First-principles data

DFT-r2SCAN predicts that the (0001) Co3Si surface [P63/mmc, no. 194] (Co3Si termination above Co3Si) has an outer atoms move out from slab middle (Co) of -0.01 Å and an outer atoms move out from slab middle (Si) of 0.11 Å.
DFT-r2SCAN gives the (0 1 0) Cu2InSeS2 surface [Cc, no. 9] (CuS termination above InSe) an outer atoms move out from slab middle (S) of 0.14 Å and an outer atoms move out from slab middle (Cu) of -0.58 Å.
DFT-r2SCAN predicts that the (100) surface of DyAuAl [Pnma] (ending in Dy over Al) has an outer atoms move out from slab middle (Dy) of -0.31 Å.
DFT-r2SCAN predicts that the (0 0 1) Y3Cu2 surface [Cmmm, no. 65] (half a plane of Y termination above YCu2) has an outer atoms move out from slab middle (Y) of -0.21 Å.
DFT-r2SCAN gives the (10-10) Pt2B surface [P63/mmc, no. 194] (Pt2B termination above Pt2B) an outer atoms move out from slab middle (Pt) of -0.18 Å and an outer atoms move out from slab middle (B) of -0.28 Å.
r²SCAN+U gives the (11-1) surface of InWO4 [P21/c] (ending in O over O and In2W2O4) an outer atoms move out from slab middle (O) of 0.07 Å.
r²SCAN+rVV10 predicts that the (110) surface of CaBi2 [Cmcm] (ending in Ca over Bi) has an outer atoms move out from slab middle (Ca) of -0.31 Å.
r²SCAN+rVV10 predicts that the (1 1 0) SnO surface [Cmce, no. 64] (O termination above Sn, pattern: 2 of 2 that end so) has an outer atoms move out from slab middle (O) of -0.18 Å.
DFT-r2SCAN gives the (1 1 2) TbNi2B2C surface [I4/mmm, no. 139] (B termination above TbNi2C) an outer atoms move out from slab middle (B) of -0.19 Å.
DFT-r2SCAN predicts that the (100) surface of B2 ZrRu [Pm-3m] (ending in half a plane of Ru over Zr) has an outer atoms move out from slab middle (Ru) of -0.35 Å.
DFT-r2SCAN gives the (010) surface of Ag2NiRhF8 [P2/m] (ending in half a plane of NiF2 over Ag) an outer atoms move out from slab middle (Ni) of -0.32 Å and an outer atoms move out from slab middle (F) of 0.07 Å.
DFT-r2SCAN gives the (1 0 -2) Y2Au5F21 surface [P2/c, no. 13] (F termination above F and F) an outer atoms move out from slab middle (F) of -0.16 Å.